Formula  Symmetry  Method  Unscreened plasma energy of free electrons [eV]  Least unscreened plasma energy over polarisations [eV]  Lowest plasmon [eV]  Plasmonic quality −ε1/ε2 at 633 nm  Sunlight absorbed by an opaque piece [%]  Daylight through a 10 nm film [%]
Pd3AuBi6Sb2  R-3  r²SCAN+rVV10  3.82  3.70  14.66  0.26  32  14